[GGA-PBE] Zr2AlN (P63/mmc), +1.6% biaxial strain in the (0001) plane: V/N = 17.0 A^3/atom